Calculated properties

Calculations on AgAlS$_{2}$ (110)/cubic ZnS (110) with r2SCAN+rVV10 (remark: this method missed its lab check) yield a valence band offset (film relative to the substrate) of 0.33 eV and a conduction band offset (film relative to the substrate) of 0.14 eV.
With r2SCAN+rVV10 with HSE06 band edges, we obtain for Sr$_{3}$P$_{2}$O$_{8}$ (01$\bar{1}$2)/TaRuSb (110) a valence band offset (film relative to the substrate) of -4.08 eV and a conduction band offset (film relative to the substrate) of 2.21 eV.
With r2SCAN+rVV10 with HSE06 band edges, we obtain for P4/nmm LaSF(001) on Pnma Sb2S3(100) a valence band offset (film relative to the substrate) of -0.98 eV and a conduction band offset (film relative to the substrate) of -0.41 eV.
With r2SCAN+rVV10 with HSE06 band edges, we obtain for SnS$_{2}$ (0001)/Ge$_{4}$As$_{2}$Te$_{7}$ (0001) a valence band offset (film relative to the substrate) of -2.22 eV.
With r2SCAN+rVV10 with HSE06 band edges, we obtain for Cu$_{3}$TaTe$_{4}$ (110)/hexagonal MoS$_{2}$ (0001) a valence band offset (film relative to the substrate) of 0.85 eV and a conduction band offset (film relative to the substrate) of 1.04 eV.
Calculations on RbI (100)/rhombohedral Ga$_{2}$O$_{3}$ (01$\bar{1}$2) with r2SCAN+rVV10 with HSE06 band edges yield a valence band offset (film relative to the substrate) of 1.05 eV and a conduction band offset (film relative to the substrate) of 1.02 eV.
Calculations on AgGaSe$_{2}$ (110)/AlInP$_{2}$ (100) [zincblende (110)], coincidence cell 2 with r2SCAN+rVV10 with HSE06 band edges (remark: this method missed its lab check) yield a valence band offset (film relative to the substrate) of 0.09 eV and a conduction band offset (film relative to the substrate) of -0.71 eV.
With r2SCAN+rVV10 with HSE06 band edges, we obtain for AlGa$_{3}$N$_{4}$ (010) [wurtzite (11-20)]/MoSe$_{2}$ (0001) a valence band offset (film relative to the substrate) of -0.96 eV and a conduction band offset (film relative to the substrate) of 1.38 eV.
Calculations on P4mm PbTiO3(100) on Pnma MgB4(100) with r2SCAN+rVV10 with HSE06 band edges yield a valence band offset (film relative to the substrate) of -3.20 eV and a conduction band offset (film relative to the substrate) of -1.02 eV.
With r2SCAN+rVV10 with HSE06 band edges, we obtain for CaMg$_{2}$Sb$_{2}$ (0001)/BaS$_{3}$ (101) a valence band offset (film relative to the substrate) of 1.48 eV and a conduction band offset (film relative to the substrate) of 0.20 eV.
Calculations on HfS$_{2}$ (0001)/Zn$_{2}$SnO$_{4}$ (101) [spinel (111)] with r2SCAN+rVV10 with HSE06 band edges yield a valence band offset (film relative to the substrate) of -0.30 eV and a conduction band offset (film relative to the substrate) of -1.27 eV.
Calculations on I-42d MgSiAs2(001) on Fm-3m CrN(100) with r2SCAN+rVV10 with HSE06 band edges yield a valence band offset (film relative to the substrate) of 0.55 eV and a conduction band offset (film relative to the substrate) of 0.69 eV.